trigonal SiO2(10-10)/single-layer MoS2 by r2SCAN+rVV10 (remark: an idealized interface; this method failed its lab check) → inverse areal capacitance of the interface with ions free to relax -7.2 m²/F, relaxed-ion EOT penalty -2.5 angstrom
Pca21 HfO2(210) on Fm-3m Al(111) by r2SCAN+rVV10 (remark: an idealized interface; this method failed its lab check) → inverse areal capacitance of the interface with ions free to relax -0.7 m²/F, relaxed-ion EOT penalty -0.2 angstrom